r²SCAN+D3(BJ)-ATM predicts that B1 SrS has a highest zone-centre vibration of the computed cell of 226.4 cm⁻¹.
MACE-MPA-0 (machine-learned potential) gives Sn2Al2Au4SrBa in Imma, #74 a highest zone-centre vibration of the computed cell of 256.8 cm⁻¹ and an energy of mixing from BaAu2AlSn and SrAu2AlSn in the P4/nmm structure of 1.270 meV/atom.
rigid-ion Morse (force field) predicts that SnSiO4 in Cc, #9 (remark: doubtful: it relaxed to a cell whose proportions differ from the given one's by over 8%) has a highest zone-centre vibration of the computed cell of 996.9 cm⁻¹.
DFT (PBEsol) gives Ba3AsPO2Se6 in P3m1 a highest zone-centre vibration of the computed cell of 1025 cm⁻¹.
DFT (PBEsol) predicts that NaK2P in P63mc, #186 has a highest zone-centre vibration of the computed cell of 210.9 cm⁻¹.
PET-MAD-S 1.6 (machine-learned potential) predicts that InAu2Cu2Sb in Imm2, #44 has a highest zone-centre vibration of the computed cell of 231.8 cm⁻¹.
r2SCAN meta-GGA gives TiInK2Cl6 in R-3, #148 a highest zone-centre vibration of the computed cell of 278.5 cm⁻¹ and a largest spin moment on one atom of 0.879 μB.
PET-OMAD-S (machine-learned potential) gives Sn2Ga6Cu3Ca3Si in C2, #5 a highest zone-centre vibration of the computed cell of 362.3 cm⁻¹.
SevenNet-l3i5 (machine-learned potential) gives ScInCr2O8 in P-3m1 a highest zone-centre vibration of the computed cell of 1008 cm⁻¹.
DFT (PBEsol) gives MgGa2O4 in R3m a highest zone-centre vibration of the computed cell of 697.4 cm⁻¹.
MACE-MPA-0 (machine-learned potential) predicts that Cu2SbPS6 in Cm, #8 has a highest zone-centre vibration of the computed cell of 476.9 cm⁻¹.
DFT (PBEsol) predicts that NiSrSO2 in Cmcm, #63 has a highest zone-centre vibration of the computed cell of 578.1 cm⁻¹.
DFT (PBEsol) gives AlGaInScAs4 in Pm, #6 a highest zone-centre vibration of the computed cell of 336.0 cm⁻¹ and an energy of mixing from In2GaAlAs4 and Sc2GaAlAs4 in the Amm2 structure of 1.969 meV/atom.
PET-OMAD-S (machine-learned potential) gives Ni2SrBaO6 in P-6m2, #187 a highest zone-centre vibration of the computed cell of 650.2 cm⁻¹.
PET-MAD-S 1.6 (machine-learned potential) predicts that PbSnGe5Se5Te2 in Imm2, #44 has a highest zone-centre vibration of the computed cell of 203.9 cm⁻¹.
MACE-MPA-0 (machine-learned potential) predicts that AlGa3Se3S2 in Cm has a highest zone-centre vibration of the computed cell of 316.5 cm⁻¹ and an energy of mixing from Al4Se3S2 and Ga4Se3S2 in the C2/m structure of -31.13 meV/atom.